Crystal & Symmetry & Case & Functional & Remark & Result \\
\hline
Ir7In & Fm-3m & at the lattice parameters of Pt7In & N12-SX & doubtful & density of states within about 0.2 eV of the Fermi level 0.715 states/eV per atom \\
Co2NiAl & Fm-3m & - & PBEsol & - & density of states within about 0.2 eV of the Fermi level 0.986 states/eV per atom; mean Fermi velocity 2.134 10⁵ m/s; spin polarisation near the Fermi level -52.32 %; largest spin moment on one atom 0.976 μB; magnetocrystalline anisotropy (positive for an easy axis) 0.000 meV/atom; magnetocrystalline anisotropy per volume (positive for an easy axis) 0.000 MJ/m³ \\
ZrPt2Se3Te3 & P3m1 & - & optB88-vdW & - & density of states within about 0.2 eV of the Fermi level 0.277 states/eV per atom \\
Ni2PtAl3 & P3m1 & +0.5% biaxial strain parallel to (10-10) & r²SCAN+SOC & - & density of states within about 0.2 eV of the Fermi level 0.464 states/eV per atom \\
Sc5Cu4Al & P4/mmm & uniaxially strained by +1.5% along [100] & r2SCAN & - & density of states within about 0.2 eV of the Fermi level 0.656 states/eV per atom; energy relative to the unstrained cell 0.940 meV/atom; uniaxial stress, positive in tension 1.163 GPa \\
GaB2 & P6/mmm & - & HSE06 & - & density of states within about 0.2 eV of the Fermi level 0.133 states/eV per atom \\
Hf4InGa & Cmmm & -1.2% uniaxial strain along [010] & LDA & - & density of states within about 0.2 eV of the Fermi level 0.468 states/eV per atom \\
Ti2ZrRuN4 & P-6m2 & on the lattice of Ti2MoRuN4 & r2SCAN & - & density of states within about 0.2 eV of the Fermi level 0.577 states/eV per atom \\
RuAl5Cu2 & P-6m2 & - & GAM & - & density of states within about 0.2 eV of the Fermi level 0.604 states/eV per atom \\
AgAu2CuIn2 & P3m1 & on the lattice of NiAu2CuIn2 & PBEsol & - & density of states within about 0.2 eV of the Fermi level 0.232 states/eV per atom \\
CaNiN & P4_2/mmc & - & r2SCAN & - & density of states within about 0.2 eV of the Fermi level 0.448 states/eV per atom; shear modulus (Hill average) 58.96 GPa; Young's modulus (Hill average) 151.4 GPa; elastic constant C11 313.1 GPa; elastic constant C12 55.64 GPa; elastic constant C13 56.79 GPa \\
ScPtAuCu & Pmmm & +2.25% (001) biaxial strain, out-of-plane dimension fixed & LDA & - & density of states within about 0.2 eV of the Fermi level 0.721 states/eV per atom; mean Fermi velocity 3.732 10⁵ m/s \\
TiIrCuIn & F-43m & -0.8% biaxial strain in the (111) plane & PBEsol & - & density of states within about 0.2 eV of the Fermi level 0.847 states/eV per atom; mean Fermi velocity 2.853 10⁵ m/s; energy relative to the unstrained cell 1.672 meV/atom; mean in-plane stress, positive in tension -2.091 GPa \\
Zr2CuAl & P4/mmm & - & SOGGA & - & density of states within about 0.2 eV of the Fermi level 0.561 states/eV per atom; mean Fermi velocity 3.825 10⁵ m/s; shear modulus (Hill average) 55.15 GPa; Young's modulus (Hill average) 143.5 GPa; elastic constant C11 167.4 GPa; elastic constant C12 82.02 GPa \\
simple cubic BaBiO3 & - & - & LDA & - & density of states within about 0.2 eV of the Fermi level 0.156 states/eV per atom \\
Ta2MoS4Se2 & P3m1 & - & r²SCAN+rVV10 & - & density of states within about 0.2 eV of the Fermi level 0.571 states/eV per atom \\
RuOCl2 & Immm & at 2 GPa & vdW-DF2 & - & density of states within about 0.2 eV of the Fermi level 0.278 states/eV per atom; mean Fermi velocity 6.482 10⁵ m/s \\
Cr2Co3Ir3 & Fmmm & uniaxially strained by +1.5% along [100] & PBEsol & doubtful & density of states within about 0.2 eV of the Fermi level 1.005 states/eV per atom; spin polarisation near the Fermi level 23.96 %; largest spin moment on one atom 1.538 μB; energy relative to the unstrained cell 3.004 meV/atom; uniaxial stress, positive in tension 4.972 GPa \\
HfTiS2Se2 & P-3m1 & +0.5% biaxial strain parallel to (0001) & r²SCAN+D3(BJ) & - & density of states within about 0.2 eV of the Fermi level 0.199 states/eV per atom; energy relative to the unstrained cell 0.404 meV/atom; mean in-plane stress, positive in tension 0.763 GPa \\
Zr2CoSi2 & C2/m & -1.5% uniaxial strain along [001] & PBEsol & - & density of states within about 0.2 eV of the Fermi level 0.698 states/eV per atom; energy relative to the unstrained cell 2.771 meV/atom; uniaxial stress, positive in tension -3.812 GPa \\
Sc5Rh4Cu & P4/mmm & [100]–[001] shear strain: +1.5% & vdW-DF-C09 & - & density of states within about 0.2 eV of the Fermi level 0.440 states/eV per atom \\
Sc4IrAg2Zn & R-3m & P = 4 GPa & OFR2 & - & density of states within about 0.2 eV of the Fermi level 0.652 states/eV per atom \\
RuNiCu & Imm2 & - & rev-vdW-DF2 & - & density of states within about 0.2 eV of the Fermi level 1.550 states/eV per atom; mean Fermi velocity 2.016 10⁵ m/s \\
Ti2FeIr2CuGa2 & P-4m2 & - & r2SCAN & - & density of states within about 0.2 eV of the Fermi level 0.388 states/eV per atom; spin polarisation near the Fermi level 16.58 %; largest spin moment on one atom 2.014 μB \\
PtVGeSi & P4mm & - & TM & - & density of states within about 0.2 eV of the Fermi level 0.643 states/eV per atom \\
LiMoPO & Pmma & -1.2% biaxial strain in the (100) plane & PBEsol & - & density of states within about 0.2 eV of the Fermi level 0.627 states/eV per atom; energy relative to the unstrained cell 2.526 meV/atom; mean in-plane stress, positive in tension -2.263 GPa \\
HfTaS2Se2 & - & 2D sheet, in-plane εxx = εyy = +4.8% & r2SCAN & - & density of states within about 0.2 eV of the Fermi level 0.502 states/eV per atom; energy relative to the unstrained cell 49.66 meV/atom; mean in-plane stress, positive in tension 4.121 N/m \\
NbSiSe & P4/nmm & - & LDA & - & density of states within about 0.2 eV of the Fermi level 0.448 states/eV per atom \\
Ti4Se3Te5 & - & sheet & LDA & - & density of states within about 0.2 eV of the Fermi level 0.441 states/eV per atom \\
TaCo4Al5 & P4/mmm & -0.5% biaxial strain parallel to (001) & LDA & - & density of states within about 0.2 eV of the Fermi level 0.494 states/eV per atom \\
PtAu4Mg4 & I4/mmm & - & PBEsol & - & density of states within about 0.2 eV of the Fermi level 0.334 states/eV per atom \\
B4N2PAs & P3m1 & - & r2SCAN & - & density of states within about 0.2 eV of the Fermi level 0.045 states/eV per atom \\